First-principles data

compound	space group	case	method	remark	energy of formation [eV]
Ti-Ta-Al compound TiTaAl6	Cmmm	neutral vacancy on the Ta sublattice, 32-atom cell, chemical potentials of the pure elements	rev-vdW-DF2	doubtful: it includes the strain energy of another functional's geometry	1.91
pyrite-type PtP2	-	neutral vacancy on the P sublattice, 24-site supercell, μ_Pt at the Pt-rich limit	PET-OMat-S (machine-learned potential)	-	2.12
Zn2SiO4	I-42d	neutral vacancy on the Si sublattice, 28-atom cell, chemical potentials of the pure elements	DFT (r2SCAN)	doubtful	14.61
aluminum indium gallium oxide (AlInGa2O6)	R3	neutral O self-interstitial, 40-atom cell, chemical potentials of the pure elements	r2SCAN+D3(BJ)-ATM	-	2.47
Ga3AsSb2	P3m1	neutral Sb self-interstitial, 24-atom cell, chemical potentials of the pure elements	DFT-PBE	-	2.88
In2GaAs3	P3m1	neutral H interstitial, 24-atom cell, from the pure elements	DFT (r2SCAN)	doubtful	1.36
tantalum molybdenum nitride (TaMo2N3)	Pmm2	neutral vacancy on the N sublattice (site 3 of 4), 24-atom cell, chemical potentials of the pure elements	DFT-PBE	-	1.34
copper aluminum sulfide (CuAl2S4)	-	neutral vacancy on the S sublattice (next to 3 Cu) in a sheet, 28-atom cell, chemical potentials of the pure elements	PET-OMat-S (machine-learned potential)	-	0.24
platinum silicide (Pt2Si3)	P6_3/mmc	neutral Si-on-Pt antisite defect, 30-site supercell, μ_Pt at the Pt-rich limit	PET-OMAD-S (machine-learned potential)	-	2.81
copper zinc tin sulfide (Cu2ZnSnS4)	I-4	neutral S-on-Sn antisite defect, 32-atom cell, chemical potentials of the pure elements	DFT-PBE	doubtful: it includes the strain energy of another functional's geometry	2.57
Yb	Fm-3m	neutral single vacancy, 27-atom cell, chemical potentials of the pure elements	PET-OMat-S (machine-learned potential)	-	1.55
defect chalcopyrite ZnIn2Te4	-	neutral vacancy on the In sublattice (site 2 of 2), 35-atom cell, chemical potentials of the pure elements	SevenNet-l3i5 (machine-learned potential)	-	1.74
In4Sb3As	P-43m	neutral H interstitial, 32-atom cell, from the pure elements	DFT (r2SCAN)	doubtful: it includes the strain energy of another functional's geometry	0.83
lithium iron nickel nitride (Li6FeNiN4)	I222	neutral H interstitial, 24-atom cell, chemical potentials of the pure elements	DFT (LDA)	-	0.42
indium gallium antimonide (In2GaSb3)	P3m1	neutral vacancy on the In sublattice (site 1 of 2), 24-atom cell, chemical potentials of the pure elements	PET-MAD-S 1.6 (machine-learned potential)	-	2.63
GaIn2P2As	P3m1	neutral vacancy on the Ga sublattice, 24-atom cell, chemical potentials of the pure elements	DFT (LDA)	doubtful	3.38
Ni4CuAl5	P4/m	neutral Al-on-Ni antisite, 30-atom cell, from the pure elements	PET-OMat-S (machine-learned potential)	-	1.80
Al-Mo compound Al7Mo	Pm-3	neutral C interstitial, 32-atom cell, chemical potentials of the pure elements	DFT-PBEsol	-	1.33
Y2Ti2GeSi	P4mm	neutral vacancy on the Ti sublattice, 24-atom cell, chemical potentials of the pure elements	SevenNet-l3i5 (machine-learned potential)	-	1.89
InAlAsSb	Pmm2	neutral vacancy on the Sb sublattice, 32-atom cell, chemical potentials of the pure elements	DFT-PBE	doubtful	2.19
TaNbP2	Imm2	neutral Ta vacancy, 36-atom cell, from the pure elements	PET-OMat-S+D3(BJ) (machine-learned potential)	-	4.20
fcc Hf	-	neutral H interstitial, 27-atom cell, chemical potentials of the pure elements	MACE-MPA-0 (machine-learned potential)	-	-0.69
Ca-Mg-Bi compound CaMg2Bi2	P-3m1	neutral vacancy on the Bi sublattice, 30-atom cell, chemical potentials of the pure elements	PBE+D3(BJ)	doubtful: it includes the strain energy of another functional's geometry	3.01
indium aluminum oxide (InAl3O6)	R3	neutral Al-on-In antisite defect, 40-atom cell, chemical potentials of the pure elements	DFT (LDA)	doubtful: it includes the strain energy of another functional's geometry	-3.47